DFT results

r²SCAN predicts that CaAg2Ga3 (space group P6/mmm) has an enthalpy of formation of -0.27 eV/atom.
PBEsol+D3(BJ) gives Mg2Al2Se3Te2 (space group P-3m1, #164) a lowest ω_opt(Γ) (< 0 if imaginary) of 36.28 cm-1.
BEEF-vdW predicts that Mg3CoMn6O16 (space group P3m1, #156) (remark: not the ground state) has a cell volume per atom of 10.6 Å3/atom.
r²SCAN predicts that Mn5Fe (space group P-62m, #189) has a ρ_calc of 8.877 g/cc, a mean nearest-neighbour distance of 2.426 Å, a lattice constant a of 4.255 Å, a cell length c of 3.942 Å and an average distance from the Fe site to its 12 nearest neighbors of 2.441 Å.
GGA-PBEsol predicts that Ba6HfO8 (space group Fm-3m, #225) has a lowest ω_opt(Γ) (< 0 if imaginary) of 20.97 cm-1, a one-third of the trace of the high-frequency dielectric tensor of 3.986, a zero-frequency electronic refractive index (directional average) of 1.996 and a linear birefringence (e-ray index minus o-ray index) of 0.000.
r²SCAN predicts that VRh (space group Cmmm) has a bulk modulus K of 250 GPa.
PET-OMat-S (machine-learned potential) gives InGa4P2As3 (space group R3m) an elastic stiffness coefficient c44 of 32.95 GPa, a Poisson's ratio (Voigt–Reuss–Hill average) of 0.250, an estimated Vickers hardness (empirical correlation) of 5.598 GPa, an aggregate compressional wave velocity V_P of 4.836 km s⁻¹, an isotropic aggregate V_S of 2.791 km s⁻¹ and an elastic Debye temperature θ_D of 321.0 K.
GGA-PBEsol gives Ta2Zr2VN5 (space group P-6m2) (remark: without LO-TO splitting) a highest-frequency Γ mode without LO–TO splitting of 621 cm-1.
GGA-PBEsol predicts that RbScTe2 (space group P63/mmc) has an elastic stiffness coefficient c13 of 20.28 GPa, an elastic stiffness coefficient c33 of 59.52 GPa, an elastic stiffness coefficient c44 of 20.83 GPa, a Poisson's ratio (Voigt–Reuss–Hill average) of 0.257, an aggregate compressional wave velocity V_P of 3.438 km s⁻¹ and an isotropic aggregate V_S of 1.966 km s⁻¹.
optB88-vdW predicts that Sc4Sb3Se (space group Pm-3m, #221) (cell parameters taken from Sc4As3Se) has a theoretical bandgap energy of 0.00 eV.
GGA-PBEsol predicts that NaLiCdTiO4 (space group I-4, #82) (+1.5% isotropic strain within the (001) plane) has an ε_s of 8.4.
HSE gives FeCo4Pd (space group P3m1, #156) (cell parameters taken from FeCo4Ni) a net spin moment of 1.87 μB/atom.